Simulation summary

Ni (nickel) in No. 225, iodine interstitial, ferromagnetic, other low-energy site, I kicks out a host Ni atom and occupies its site, I coordinated by 12 Ni, host Ni displaced off lattice sites, 0.36 Å from the nearest ideal Ni site / RPBE (remark: not checked against measurements; the lowest interstitial has a host atom off its site, which may take a high barrier to reach; the small cell strains the interstitial, raising its energy) / relative energy above the RPBE most stable site (I next to 12 Ni, host Ni displaced off the lattice sites), without zero-point energy 0.11 eV